Relaxed structures from a DFT study of HBr adsorbed on amorphous Si3N4 with 4.3 F and 4.3 NH per nm²

They can include metastable forms and reference structures, such as a clean host or a free molecule. Learned potentials proposed many of the starting structures, and made any amorphous part.

A slab (BrF5H19N41Si31), relaxed in r2SCAN+rVV10 with the first 39 atoms held:
97
Lattice="10.7284 0 0 0.5929 10.8538 0 0 0 26" pbc="T T F"
H 2.188 4.547 5
H 5.754 2.33 5.18
H 10.494 4.261 5.169
H 3.997 7.335 5.398
H 6.981 8.052 5.417
H 3.483 2.948 5.589
H 6.258 10.457 5.727
H 5.228 4.859 5.786
Si 1.007 4.577 5.898
H 1.956 8.568 6.009
H 10.335 1.802 6.179
N 3.734 6.919 6.282
Si 5.192 1.868 6.478
N 3.711 2.662 6.536
N 8.811 6.255 6.483
H 2.967 10.382 6.474
N 5.474 0.144 6.553
H 8.732 0.884 6.606
H 11.187 8.916 6.608
N 0.959 6.191 6.706
Si 7.428 7.49 6.714
N 8.138 0.096 6.828
Si 4.791 5.75 6.882
Si 2.231 7.385 6.867
N 10.335 8.554 7.019
N 1.193 3.546 7.276
Si 10.277 6.88 7.401
N 3.258 10.443 7.433
Si 10.619 2.415 7.501
N 6.178 6.616 7.522
Si 6.697 0.455 7.707
N 6.376 2.136 7.84
Si 2.889 3.427 7.774
Si 9.291 9.658 7.783
Si 8.696 4.95 7.914
N 7.897 8.588 7.904
N 9.094 3.269 7.985
N 3.942 4.813 8.137
N 2.371 7.853 8.543
Si 2.264 0.796 8.623
N 0.542 1.138 8.562
Si 3.487 9.261 8.633
Si 7.494 3.033 8.825
N 9.791 5.965 8.794
N 7.269 4.742 8.881
N 3.091 2.262 8.997
N 4.978 8.637 9.022
Si 6.637 8.921 9.034
Si 6.417 6.198 9.211
N 7.101 10.533 9.342
N 9.644 10.509 9.313
Si 3.932 5.082 9.826
N 3.408 10.551 9.824
Si 10.508 0.282 9.898
Si 1.978 7.045 10.091
N 7.025 7.588 10.086
N 5.003 6.286 10.236
N 2.303 5.325 10.267
N 7.789 2.464 10.427
Si 10.018 5.741 10.459
Si 8.415 10.326 10.522
Si 3.663 2.452 10.63
N 4.655 3.795 10.636
Si 4.716 7.94 10.639
N 0.393 7.04 10.734
N 0.937 9.7 10.655
N 10.502 4.11 10.827
N 3.028 7.985 11.134
N 4.747 1.265 11.218
Si 9.414 2.755 11.243
N 10.474 1.373 11.258
Si 1.434 4.237 11.341
N 8.965 8.83 11.321
Si 4.376 10.715 11.285
Si 10.619 8.541 11.358
Si 6.477 1.722 11.506
H 5.013 4.073 11.544
N 8.714 6.023 11.535
Si 7.916 7.505 11.515
N 2.21 2.706 11.552
N 5.242 9.273 11.629
Si 2.173 9.371 11.797
N 7.323 0.321 11.89
Si 1.258 1.42 12.228
H 8.638 5.407 12.335
N 2.903 10.845 12.322
H 5.684 9.183 12.534
F 6.318 2.764 12.691
F 8.971 3.071 12.732
H 7.777 0.101 12.805
F 1.416 4.959 12.764
F 7.023 7.566 12.827
N 0.9 8.657 12.887
H 1.098 7.796 13.393
H 11.106 9.352 13.567
F 0.829 1.873 13.667
Br 9.72 10.429 14.489

A slab (BrF5H19N41Si31), relaxed in r2SCAN+rVV10 with the first 39 atoms held:
97
Lattice="10.7284 0 0 0.5929 10.8538 0 0 0 26" pbc="T T F"
H 2.188 4.547 5
H 5.754 2.33 5.18
H 10.494 4.261 5.169
H 3.997 7.335 5.398
H 6.981 8.052 5.417
H 3.483 2.948 5.589
H 6.258 10.457 5.727
H 5.228 4.859 5.786
Si 1.007 4.577 5.898
H 1.956 8.568 6.009
H 10.335 1.802 6.179
N 3.734 6.919 6.282
Si 5.192 1.868 6.478
N 3.711 2.662 6.536
N 8.811 6.255 6.483
H 2.967 10.382 6.474
N 5.474 0.144 6.553
H 8.732 0.884 6.606
H 11.187 8.916 6.608
N 0.959 6.191 6.706
Si 7.428 7.49 6.714
N 8.138 0.096 6.828
Si 4.791 5.75 6.882
Si 2.231 7.385 6.867
N 10.335 8.554 7.019
N 1.193 3.546 7.276
Si 10.277 6.88 7.401
N 3.258 10.443 7.433
Si 10.619 2.415 7.501
N 6.178 6.616 7.522
Si 6.697 0.455 7.707
N 6.376 2.136 7.84
Si 2.889 3.427 7.774
Si 9.291 9.658 7.783
Si 8.696 4.95 7.914
N 7.897 8.588 7.904
N 9.094 3.269 7.985
N 3.942 4.813 8.137
N 2.371 7.853 8.543
Si 2.268 0.801 8.617
N 0.544 1.14 8.561
Si 3.483 9.264 8.639
Si 7.495 3.033 8.817
N 9.794 5.96 8.792
N 7.269 4.74 8.883
N 3.087 2.272 9.004
N 4.981 8.647 9.038
Si 6.64 8.916 9.04
Si 6.419 6.2 9.211
N 7.106 10.531 9.347
N 9.646 10.515 9.312
Si 3.926 5.095 9.827
N 3.424 10.568 9.81
Si 10.528 0.255 9.892
Si 1.953 7.075 10.109
N 7.057 7.578 10.072
N 5.003 6.297 10.225
N 2.297 5.341 10.285
N 7.786 2.449 10.42
Si 10.013 5.755 10.461
Si 8.429 10.329 10.516
Si 3.662 2.458 10.634
N 4.647 3.807 10.65
Si 4.684 7.942 10.644
N 0.959 9.679 10.62
N 11.095 7.055 10.747
N 10.492 4.11 10.828
N 3.02 8.001 11.143
N 4.748 1.267 11.22
Si 9.42 2.74 11.234
N 10.482 1.359 11.254
Si 1.424 4.236 11.326
Si 4.373 10.707 11.268
Si 10.635 8.569 11.442
N 8.954 8.86 11.372
Si 6.465 1.75 11.49
N 8.705 6.024 11.538
Si 7.92 7.514 11.51
N 2.208 2.711 11.568
H 4.961 4.109 11.569
N 5.266 9.269 11.628
N 7.381 0.385 11.888
Si 2.127 9.364 11.863
Si 1.27 1.398 12.212
H 8.623 5.401 12.33
N 2.927 10.844 12.315
H 5.465 9.108 12.609
F 6.313 2.772 12.697
F 8.979 3.046 12.732
F 1.391 4.929 12.782
H 7.988 10.76 12.775
F 7.053 7.575 12.851
N 0.855 8.794 12.881
H 3.099 5.492 13.608
H 0.949 8.129 13.634
F 0.798 1.787 13.669
Br 4.461 5.839 13.863
